Simulation summary

formula & space group & method & E(VB) − E(VB−1) [eV] \\
\hline
CsNaAgH3 & P21/m & r²SCAN & 0.50 \\
MgAl$_{2}$Se$_{4}$ (magnesium aluminum selenide) & P$\bar{4}$2m & r2SCAN+rVV10 & 0.00 \\
Ba$_{5}$TeSe$_{4}$ & Immm & r2SCAN+rVV10 & 0.00 \\
LiCuGa$_{2}$Se$_{4}$ (lithium copper gallium selenide) & I$\bar{4}$2m & r²SCAN & 0.00 \\